{"compound": "Al7 As2 P3 Sb2", "space_group": "R3m, No. 160", "system": "neutral V_Sb center (site 1 of 2), pure-element reservoirs, 56-atom supercell", "method": "optB88-vdW", "remark": "doubtful: it includes the strain energy of another functional's geometry", "ΔEf [eV]": 2.31}
{"compound": "3R-MoS2", "space_group": "R3m", "system": "sheet, 2 layers", "method": "r2SCAN+D3(BJ)", "calculated band gap [eV]": 1.25}
{"compound": "Se1 Ti1", "space_group": "Pnma, No. 62", "system": "(100) face, 12.8 Å slab", "method": "DFT-PBEsol", "N(E) within ~0.2 eV of EF [states/eV per atom]": 0.962}
{"compound": "YAuCu4", "space_group": "F-43m", "method": "revPBE", "N(E) within ~0.4 eV of EF [states/eV per atom]": 0.494}